{"formula": "OsTa (1 1 0)", "sg": "No. 221", "xc": "DFT (r2SCAN)", "workfunction [eV]": 4.49}
{"formula": "RhScSi", "sg": "No. 62", "xc": "r2SCAN+rVV10", "atomic volume [Å^3/atom]": 15.8}
{"formula": "Sc2Te5O13 (0 0 1)", "sg": "No. 2", "xc": "r2SCAN+D4", "surface energy [J m⁻²]": 0.37}
{"formula": "spinel Mg2GeO4", "case": "Ga interstitial defect", "xc": "the study of a defect (r2SCAN, against HSE06's band edges)", "ΔHf of the defect at EF = E_VBM + Eg/2 in its most favorable growth limit [eV]": 4.09, "formation energy of the interstitial with the Fermi level at midgap, referenced to the pure element [eV]": 3.25}
{"formula": "Cr2Sc2Ba3As2O5", "sg": "No. 139", "xc": "DFT (r2SCAN)", "atomic volume [Å^3/atom]": 17.9}
{"formula": "Mg2YSi2 (10-13)", "sg": "No. 164", "xc": "DFT (r2SCAN)", "surface energy [J m⁻²]": 0.89}
{"formula": "SnLa3O2 (1 1 0)", "sg": "No. 139", "xc": "DFT (r2SCAN)", "surface energy [J m⁻²]": 0.91}
{"formula": "Ti8GeSi7", "sg": "P-1", "xc": "DFT (r2SCAN)", "K0 [GPa]": 152}
{"formula": "SnCd2GeAs4", "sg": "No. 82", "xc": "r2SCAN+rVV10", "atomic volume [Å^3/atom]": 26.4}
{"formula": "Sn4AuRb3", "sg": "No. 59", "case": "neutral vacant Sn site", "xc": "r2SCAN+rVV10", "net magnetic moment of the vacancy supercell relative to the pristine supercell [μB]": 0.00}
{"formula": "Ba3Sc2TiO8", "sg": "P4/mmm", "case": "no spin", "xc": "DFT (r2SCAN)", "E_f [eV per atom]": -3.40}
{"formula": "NO2SbF6", "sg": "No. 65", "xc": "optB86b-vdW", "E_f [eV per atom]": -1.69}